Simulation summary

* V2MnRu5 [I4/mmm]: DFT-r2SCAN V local moment -0.47 μ_B, Mn local moment 3.27 μ_B
* tetragonal V₂CoIr₂CuAl₂ [P4̄m2]: DFT-r2SCAN V local moment 0.38 μ_B, Co local moment 1.66 μ_B
* tetragonal Ba₂CuOsO₆ [I4/mmm]: DFT-r2SCAN Cu local moment 0.60 μ_B, Os local moment 0.78 μ_B
* monoclinic Co₅Ir [C2/m]: DFT-r2SCAN Ir local moment 0.84 μ_B
* tetragonal CoZn₃ [I4/mmm]: DFT-r2SCAN Co local moment 1.28 μ_B
* cubic MnFe₄Ru [F4̄3m]: DFT-r2SCAN Mn local moment -4.00 μ_B, Fe local moment 2.69 μ_B, Ru local moment 0.88 μ_B
* orthorhombic NiPd₄Ag₂ [Cmmm]: DFT-r2SCAN Ni local moment 1.12 μ_B
* ScCoZn [Imma]: DFT-r2SCAN Sc local moment -0.19 μ_B, Co local moment 1.60 μ_B